DFT results

At the optB88-vdW level, substitutional Si on the Ga site in cubic Ba₂GaSn₆ (Fm3̄m) (1 out of 4) (remark: doubtful: it includes the strain energy of another functional's geometry) shows a substitutional energy of 1.07 eV.

According to r2SCAN meta-GGA, Sr substituting for Rb in RbF2 (I4/mmm) (1 in 8) has a substitutional energy of -6.35 eV.